DFT results

Calculations on Sb replacing Si (Sb_Si) in Fe3C-type Pt3Si (1 of 8 replaced) with HSE06 yield a DOS within ~0.4 eV of E_F of 0.226 states/eV per atom.
Calculations on a neutral vacant Sn site (Va_Sn) in Ag1 Ga6 Sn1 [P4/mmm] (32-atom host supercell) with r²SCAN+rVV10 yield a DOS within ~0.4 eV of E_F of 0.371 states/eV per atom.
With SOGGA11, we obtain for Au replacing Ti (Au_Ti) in N1 Ti2 Zn1 [P6_3/mmc] (1 of 16 replaced) a DOS within ~0.4 eV of E_F of 0.547 states/eV per atom.
With mBEEF, we obtain for Ga2 Pd3 Sn1 Sr3 [Amm2] (remark: doubtful: the cells may differ in a second way, such as a distortion that only some of them made, so their differences needn't come from the stated change) a DOS within ~0.4 eV of E_F of 0.441 states/eV per atom.
With r2SCAN, we obtain for Cd replacing Ca (Cd_Ca) in C2 Ca1 Co1 Fe1 [I-4m2] (1 of 5 replaced) a DOS within ~0.4 eV of E_F of 0.389 states/eV per atom.
Calculations on Ti2CPb [C2/m] with PBEsol yield a DOS within ~0.4 eV of E_F of 0.606 states/eV per atom, a Hill shear modulus of 60.71 GPa, a VRH Young's modulus of 157.0 GPa, a ν (Hill average) of 0.293, a speed of sound (longitudinal, polycrystalline) of 4.934 km s⁻¹ and an aggregate shear-wave velocity V_S of 2.671 km s⁻¹.
Calculations on a neutral Y vacancy in Y3NiGa3Si2 [P31m] (27-atom cell) with LDA yield a DOS within ~0.4 eV of E_F of 0.413 states/eV per atom.
Calculations on ordered Si1.5Ge0.5C [Pmn2_1] with r²SCAN-L yield a DOS within ~0.4 eV of E_F of 0.119 states/eV per atom.
With r2SCAN, we obtain for Al5 Ti1 W2 [P4/mmm] a DOS within ~0.4 eV of E_F of 0.562 states/eV per atom.
Calculations on Hf4 S1 Se6 Te1 [P3m1] with HSE06+D3(BJ) yield a DOS within ~0.4 eV of E_F of 0.103 states/eV per atom.
Calculations on Ag1 Ba2 In7 [C222] with rMS-RPBEl yield a DOS within ~0.4 eV of E_F of 0.373 states/eV per atom.
With r2SCAN, we obtain for NbMnRu2 [P4/mmm] a DOS within ~0.4 eV of E_F of 0.517 states/eV per atom, a spin polarization ratio near the Fermi energy of 52.41 % and a largest local magnetic moment (spin contribution) of 3.648 μB.
Calculations on a neutral N interstitial in HfTi3C2 [P63/mmc] (48-atom cell) with HISS yield a DOS within ~0.4 eV of E_F of 0.370 states/eV per atom.
Calculations on In14 Ni3 Pd3 [R3m] with r²SCAN+rVV10 yield a DOS within ~0.4 eV of E_F of 0.249 states/eV per atom.
Calculations on Zn substituting for Ga in ZrNbGa [I4/mmm] (1 in 10) with PBEsol yield a DOS within ~0.4 eV of E_F of 0.797 states/eV per atom.
Calculations on B1 Rh2 [Pnma] with HISS+SOC yield a DOS within ~0.4 eV of E_F of 0.467 states/eV per atom.
With HSEsol, we obtain for a neutral Ca-on-Y antisite in Ca3YPt4 [I4/mmm] (32-atom cell) a DOS within ~0.4 eV of E_F of 0.218 states/eV per atom.
Calculations on Sc3 Si1 Te2 [C2/m] with TASK yield a DOS within ~0.4 eV of E_F of 0.388 states/eV per atom.
Calculations on Pt1 Ru4 [P6_3/mmc] with PBEsol yield a DOS within ~0.4 eV of E_F of 0.926 states/eV per atom.
With vdW-DF2, we obtain for Zn substituting for Au in LaAu2Ge2 [I4/mmm] (1 in 10) a DOS within ~0.4 eV of E_F of 0.309 states/eV per atom.
Calculations on Bi1 Sc4 Se2 Te1 [I-4m2] with PBEsol yield a DOS within ~0.4 eV of E_F of 0.570 states/eV per atom and an energy relative to the composition-weighted average of Sc4BiTe3 and Sc4BiSe3 in their I4/mmm forms of 9.523 meV per atom.
With LDA, we obtain for a neutral V vacancy (site 1 of 4) in V8GaC4 [P-1] (26-atom cell) a DOS within ~0.4 eV of E_F of 0.749 states/eV per atom.
Calculations on Ag substituting for Bi in La2BiO2 [I4/mmm] (1 in 5) with BEEF-vdW yield a DOS within ~0.4 eV of E_F of 0.206 states/eV per atom.
With rVV10, we obtain for SnTeS [P42mc] a DOS within ~0.4 eV of E_F of 0.375 states/eV per atom, a Hill shear modulus of 7.21 GPa, a VRH Young's modulus of 19.94 GPa, an energy relative to the composition-weighted average of SnS2 and SnTe2 in their P42/nmc forms of 57.49 meV per atom and a ν (Hill average) of 0.383.